DFT results

With r²SCAN+rVV10, we obtain for one adsorbed Ga atom on an Al(111) substrate a distance to the nearest Al atom (at the easiest hop's saddle) of 2.59 Å, a height above the clean surface's outermost atom (at the easiest hop's saddle) of 1.96 Å and a magnitude of its Hirshfeld spin moment (at the easiest hop's saddle) of 0.00 μB.